Calculations on Rb2Ba(O2)2 in Ibam (start: r²SCAN) with G₀W₀@r²SCAN yield a minimum direct G0W0 band gap (r2SCAN starting point) of 5.62 eV and a lowest direct bandgap relative to the fundamental bandgap (one-shot GW from r2SCAN) of 0.00 eV.

With HSE06, we obtain for K2ZnO2 in Ibam an average volume per atom of 17 Å3/atom.

Calculations on NaInF4 in I4_1/amd (compare: structure) with RPBE against the same structure yield a RPBE energy relative to the lower-energy structure reported for its trial of 90 meV per atom.

With r2SCAN, we obtain for trilead diarsenate in C2 a net spin moment of 0.0 Bohr magnetons per atom.

With r²SCAN+rVV10, we obtain for CsAuS3 in P2_1/c an average volume per atom of 29 Å3/atom.

With r2SCAN, we obtain for Li2Co2(PO4)(P2O7) in P1 a maximum local magnetic moment of 2.94 μB, a volume magnetization μ_0M of 0.00 T and an energy gain of the FM state over the most stable alternative spin configuration of -5 meV per magnetic atom.

With r²SCAN+rVV10, we obtain for Na2AgAs in Cmcm a volumetric mass density of 4.26 g cm⁻³, an energy above the lowest-energy combination of other phases of -50 meV per atom and a cohesive energy per atom of 2.57 eV per atom.

Calculations on BaZnGe2Se6 in P3_1 (non-spin-polarized) with HSEsol yield a calculated E_g^dir of 2.30 eV and a volumetric mass density of 5.21 g cm⁻³.